Simulation summary

Calculations on *MoOCl₄ → *MoCl₄ + *O on Mo(321) predosed with boron to 16.2 atoms nm⁻² (supercell area of 1.11 nm²) with rev-vdW-DF2 (remark: this method missed its lab check on clean surfaces' barriers; the search may have missed a lower arrangement of the layer; the barrier may be far too high, as the top wasn't joined to the reactant; no saddle, as the path falls straight to the products) yield an apparent activation energy along the proposed path, relative to the reactant in the gas phase of -3.30 eV.

With optB88-vdW//rev-vdW-DF2, we obtain for the reaction HCOOH* → COOH* + H* on Ru(0001) precovered with 2.9 TMM per nm² (1.02 nm² cell, tmm: trimethylenemethane) (remark: the same calculation in rev-vdW-DF2 missed its lab check on clean surfaces' barriers; the barrier may be far too high, as the top wasn't joined to the reactant; any barrier to entering the layer is left out; no saddle, as the path falls straight to the products) an apparent activation energy along the proposed path, relative to the reactant in the gas phase of 0.12 eV.

Calculations on O₃(ads) → O₂(ads) + O(ads) on Rh(211) at an O precoverage of 7.5 nm⁻² (supercell area of 1.07 nm²) with r2SCAN+rVV10//rev-vdW-DF2 (remark: the same calculation in rev-vdW-DF2 missed its lab check on clean surfaces' barriers; the layer rearranges into a higher form than its reference, and a lower one may exist; any barrier to entering the layer is left out; no saddle, as the path falls straight to the products; the slab's lower magnetic state isn't used; the top lies below the separated reactants or products) yield an apparent activation energy along the proposed path, relative to the reactant in the gas phase of -2.47 eV.